{"formula": "gas-phase ion-pair dissociation e⁻ + CoCl2Br → CoClBr⁺ + Cl⁻ + e⁻", "xc": "CCSD(T)//ωB97X-D3(BJ)", "remark": "not checked against measurements; some of this molecule's thresholds have a large triples correction", "thermochemical reaction threshold ΔE(0 K) [eV]": 8.86}
{"formula": "regular Si-O bond near the interface of SiO2 on Si(001)", "case": "0.7 Å into the amorphous SiO2 from interface 1, total charge 0, reaction: among the atoms of Si-O + H2O, a step that breaks O-H and forms Si-O and O-H", "xc": "HSE06 + transition-state theory with a kT/h prefactor", "remark": "one path at one site in one model; a more direct path may be much lower; the reactants have a lower arrangement; not checked against measurements", "lg(kf/s⁻¹), ZPE-corrected, at 125 °C": 0.9, "lg(kf/s⁻¹), ZPE-corrected, at 400 °C": 6.0}
{"formula": "cubic diamond (C)", "case": "substitutional Be dopant, spin magnetic moments of 3 and 2 μB in charge states +1 and 0, respectively", "xc": "HISS", "remark": "the spin is unsure; such values missed their lab check", "Franck–Condon shift dFC in charge state +1, from the geometry of charge state 0 [eV]": 0.29, "Huang–Rhys factor S for relaxation in charge state +1 from the geometry of charge state 0": 2.8, "effective mode energy in charge state +1, one-dimensional +1/0 configuration coordinate [meV]": 104, "Franck–Condon shift dFC in charge state 0, from the geometry of charge state +1 [eV]": 0.36, "Huang–Rhys factor S for relaxation in charge state 0 from the geometry of charge state +1": 2.8, "effective mode energy in charge state 0, one-dimensional +1/0 configuration coordinate [meV]": 127}
{"formula": "TiSnSb", "sg": "Fddd", "case": "r2SCAN structure, axes a < b < c", "xc": "r²SCAN", "ρλ along the a axis at constant λ [×10⁻¹⁶ Ω m²]": 20.0, "b-axis ρ₀λ figure of merit in the constant-mean-free-path approximation [×10⁻¹⁶ Ω m²]": 18.3, "ρ₀λ product along c (constant mean free path approximation) [×10⁻¹⁶ Ω m²]": 27.0, "ρ·λ (constant-MFP model, with ρ taken as 3/Tr σ) [×10⁻¹⁶ Ω m²]": 21.2}
{"formula": "(2×1) reconstruction of clean Si(001)", "case": "gain peak (mostly the Si-H stretch of SiH bonded to C and two Si) in the infrared difference spectrum (after less before, reacting groups only, field normal to the surface, 20 cm-1 line width) of the step SiH2Cl2(g) → SiHCl2* + H* (at the two atoms of one dimer (bare Si and bare C)), slab model with a cell area of 2.4 nm²", "xc": "r²SCAN+rVV10", "remark": "not checked against measurements; this method's intensities are noisy on Si and Ge, and weak ones by twofold or more; the product may have lower forms", "IR intensity increase ΔI per cell, as one line of the same peak height [km/mol]": 11}
{"formula": "a-HfO2 with an OH site density of 6.7 sites/nm²", "case": "reaction O-H* + GaMe3 → O-GaMe2* + CH4 (GaMe3 = trimethylgallium), 1.19 nm² periodic slab model", "xc": "r²SCAN+rVV10", "remark": "this method missed its lab check on barriers; one patch of a glass that a learned potential made", "barrier height measured from the adsorbed state [eV]": 0.51, "apparent barrier (transition state vs. separated reactants) [eV]": -0.65}
{"formula": "reaction AlH2(dmap)* → AlH(dmap)* + H* on Al-terminated θ-CuAl2(001)", "case": "dmap: 1-dimethylamino-2-propoxide", "xc": "optB88-vdW//rev-vdW-DF2", "remark": "the same calculation in rev-vdW-DF2 missed its lab check", "ETS − EIS, with the adsorbed reactant as initial state [eV]": 0.67, "transition-state energy relative to the gas-phase reactant [eV]": -1.62}
{"formula": "(2,4-dimethylpentadienyl)(ethylcyclopentadienyl)ruthenium adsorbed on 4H-SiC(0001), with one OH on each top Si atom", "case": "molecular adsorption, coverage 1.02 nm⁻²", "xc": "r²SCAN+rVV10", "remark": "an idealized termination", "distortion energy of the surface on adsorption [eV]": 0.02, "E(adsorbate in adsorbed geometry) − E(relaxed free adsorbate) [eV]": 0.01, "E_int between the deformed adsorbate and surface [eV]": -0.75, "Ec^nl contribution to E_ads [eV]": -0.58}
{"formula": "amorphous oxide with a metal composition of In:Ga:Zn = 5:1:3", "case": "Zn atom (bonded to 5 O; 2.90 Å from the defect) at an O vacancy holding one H (charge +1; as H on metal; the missing O was bonded to 3 In and 1 Zn; nearest metals In at 2.0 Å, In at 2.4 Å, In at 2.5 Å, Zn at 2.9 Å and In at 3.4 Å)", "xc": "LAK on r²SCAN geometries", "remark": "such values missed their lab check; a learned potential made the glass; the structure isn't a minimum in HSE06; the sign means little, as η is near 1", "zinc-67 quadrupolar coupling C_Q [MHz]": -29.6}
{"formula": "Ti-doped m-HfO2 (P21/c), 3.12 cat% Ti", "case": "fully relaxed Hf31TiO64 supercell, one special quasi-random structure", "xc": "r²SCAN", "remark": "not checked against measurements", "shortest cell edge in the pseudocubic setting [Å]": 5.105, "intermediate pseudocubic lattice constant [Å]": 5.172, "pseudocubic long-axis length [Å]": 5.290}
{"formula": "R3m InGaZnO4 with 11.1% of the Ga atoms replaced by W (1.4×10²¹ cm⁻³)", "case": "ordered uncharged dopants of point symmetry m, crystal with separate gallium and zinc layers, r2SCAN-optimized lattice of the undoped material, spin-orbit effects ignored", "xc": "LAK on r²SCAN geometries", "remark": "not checked against measurements; another form is close in energy, and other methods may prefer it", "mean energy of the second-lowest majority-spin W d level in the conduction band (above the valence band edge) [eV]": 3.87, "bottom of the second-lowest majority-spin W d level in the conduction band (above the valence band edge) [eV]": 3.77, "top of the second-lowest majority-spin W d level in the conduction band (above the valence band edge) [eV]": 3.97, "filling of the second-lowest majority-spin W d level in the conduction band [%]": 0.0, "share on W of the second-lowest majority-spin W d level in the conduction band [%]": 65}
{"formula": "amorphous SiO2 surface bearing 4.1 OH groups per nm²", "case": "reaction O-H* + O-AlMeCl* → (O)2AlCl* + CH4 (later ligand exchange; following O-H* + AlMe2Cl → O-AlMeCl* + CH4; the grafted Al is bonded to one O and one OH of the surface), 1.45 nm² simulation cell", "xc": "rev-vdW-DF2//r²SCAN+rVV10", "remark": "not checked against measurements; one patch of a glass that a learned potential made", "reaction energy ΔEr to the isolated products [eV]": 0.07, "reaction energy to separated products at the most favourable site found [eV]": -0.23, "reaction energy to the adsorbed products, before desorption [eV]": -0.16, "desorption energy of the volatile product [eV]": 0.24}
{"formula": "gas-phase reaction InMe2(NMe2) → InHMe2 + MeN=CH2", "xc": "r²SCAN-D4//PBE0-D3(BJ)", "remark": "not checked against measurements", "heat of reaction at 298 K (ΔH, negative if exothermic) [kJ mol⁻¹]": 117.6}
{"formula": "(010)-oriented monoclinic ZrO2 between two (001)-oriented TiN electrodes with O added at an areal density of 5.5 nm⁻²", "case": "N atom (bonded to 1 N at 1.35 Å and 3 Ti at 2.01 to 2.06 Å; 2.7 Å from the defect's centre; in the electrode's outer plane) at interstitial O (2.4 Å into the electrode from the electrode's outer plane) in a stack", "xc": "LAK ΔSCF on r²SCAN geometries", "remark": "atoms' shifts narrowly missed their lab check; one small model of the interface; includes a wider rearrangement of the stack; atoms move off their sites", "XPS binding-energy shift of N 1s from the same atom's defect-free value [eV]": 0.51}
{"formula": "Rh2Si", "sg": "Pnma", "case": "Rh lattice sites left vacant at random, concentration 9% on the rhodium sublattice, 6.2 per 100 sites overall, frozen ions, orientationally averaged", "xc": "r²SCAN + Kubo-Greenwood on PBEsol geometries", "remark": "not checked against measurements; may be somewhat high, as the method gives the perfect crystal a resistivity too; the perfect host distorts too", "residual resistivity ρ0 [uOhm cm]": 121, "specific residual resistivity of the defects ρ0/c [μΩ cm per % of sites]": 19}
{"formula": "CH2ICH* → CH2CH* + I* on Mo(110)", "xc": "harmonic transition-state theory on optB88-vdW//rev-vdW-DF2", "remark": "the same calculation in rev-vdW-DF2 missed its lab check on barriers; no saddle, as the path falls straight to the products; a reactant or product has no intact minimum", "common logarithm of the rate constant of the back reaction in s⁻¹ per site, at 300 °C and unit coverages": -12.8}